Computed values

Task: estimate the transition-state theory on rev-vdW-DF2//r2SCAN+rVV10 (no better than guessing on published processes) result for the initial uptake of bis(ethylcyclopentadienyl)ruthenium after the inhibitor iodoethane (100 Pa; a full layer wherever it stays) on bare Ru(0001) vs. methylated a-SiO$_{2}$ as a SiOCH model (2.8 nm⁻² Si-CH$_{3}$, 1.4 nm⁻² OH) (p$_{precursor}$ = 10 Pa) (remark: this method missed its lab check on sticking probabilities; first steps on ideal surfaces, not a film's selectivity; one patch of a glass that a learned potential made; the slab may have a lower form; this approach missed its lab check on selectivity; uptake on Ru(0001) is rough; uptake on SiOCH may be too high).
Answer: log10[uptake rate on Ru(0001) / uptake rate on SiOCH] at 250 °C 9.1 and log10[uptake rate on Ru(0001) / uptake rate on SiOCH] at 350 °C 7.0